Simulation summary

Calculations on a (10-12)-oriented surface of Rh7Ac3Li2 (space group No. 194) with r²SCAN yield a work function of 3.0 eV.
Calculations on a (001)-oriented surface of Hf2P3S (space group No. 129) with r²SCAN+rVV10 yield a work function of 4.5 eV.
With PBE, we obtain for a (130)-oriented surface of C49 HfSi2 a work function of 4.2 eV. Experimentally, HfSi2 (Cmcm) has a work function of 4.51 eV (298 K).
Calculations on a (210)-oriented surface of RhThGe (space group No. 62) with r²SCAN yield a work function of 3.3 eV.
With r²SCAN, we obtain for a (211)-oriented surface of BeIr (space group No. 221) a work function of 5.0 eV.
With PBE, we obtain for a (10-10)-oriented surface of NiAs-type IrSb a work function of 4.7 eV.
Calculations on a (010)-oriented surface of RuThB2 (space group No. 62) with PBE yield a work function of 4.1 eV.
With r²SCAN+rVV10, we obtain for a (001)-oriented surface of HfSiS (space group No. 129) a work function of 4.7 eV.